Computed values

AsCl$_4$La$_4$P (C2/m, #12) by rev-vdW-DF2 -> electronic density of states near the Fermi level (within about 0.2 eV) 0.316 states/eV per atom
C$_2$N$_2$VW$_3$ (R$\bar{3}$m, #166) by HISS -> electronic density of states near the Fermi level (within about 0.2 eV) 0.494 states/eV per atom
Au$_2$SbSi (R3m, #160) by rev-vdW-DF2 -> electronic density of states near the Fermi level (within about 0.2 eV) 0.459 states/eV per atom, ⟨v$_F$⟩ 8.367 10⁵ m/s
ordered Sn$_{0.5}$Ge$_{0.5}$ (Pmm2, #25) by PBEsol -> electronic density of states near the Fermi level (within about 0.2 eV) 0.095 states/eV per atom